First-principles data

crystal; case; method; remark; log10 of the net turnover frequency in s⁻¹ at 150 °C, neglecting competing reactions; log10 of the net turnover frequency in s⁻¹ at 250 °C, neglecting competing reactions; log10 of the net turnover frequency in s⁻¹ at 350 °C, neglecting competing reactions
amorphous SiO₂ surface with an OH density of 4.1 nm⁻²; "reaction O-H* + Ru(EtCp)(NC4H4) → O-Ru(EtCp)* + pyrrole (Ru(EtCp)(NC4H4) = (ethylcyclopentadienyl)(pyrrolyl)ruthenium) at a full inhibitor layer of bis(dimethylamino)dimethylsilane (bound by SiMe2(NMe2)2 + H* → SiC4H12N* + C2H7N; 2.1 per nm²), 1.45 nm² cell, gas at 10 Pa"; transition-state theory on ωB97M-V//r2SCAN+rVV10; "not checked against measurements; no saddle was found; one patch of a glass that a learned potential made; the products lie above the transition state; the slab has a lower form; with estimated vibrations"; -11.6; -8.7; -6.7